First-principles data

r²SCAN+D4 predicts that In4GaAl3Sb8 (I-4m2) has an electron effective mass of 0.05 m_e.
DFT-LDA gives K2S (Fm-3m) (remark: without LO-TO splitting) a highest zone-center phonon of 182 cm-1.
DFT (PBEsol) gives triclinic TiAgF₆ (P1̄, no. 2) (ε_biax = +0.5% in the (001) plane) a largest spin moment on one atom of 0.593 μB, an energy relative to the unstrained cell of 0.036 meV/atom and a mean in-plane stress, positive in tension of 0.070 GPa.
DFT (PBEsol) predicts that tetragonal YTi₂Rh₃ (P4/mmm, no. 123) (remark: without LO-TO splitting) has a highest zone-center phonon of 277 cm-1.